DFT results

[r2SCAN] reconstructed β-Si3N4(0001) surface, free of adsorbates, one impact of a neutral 25 eV Br atom, incident along the normal, on a line that passes 1.78 Å from N 0.8 Å below the top and 0.46 Å from Si 1.9 Å below the top, slab at 0 K, at the moment of the greatest force on the projectile (remark: not checked against measurements; one trajectory, not a mean): relative potential energy (reference: substrate at rest, projectile far from the surface) = 10.30 eV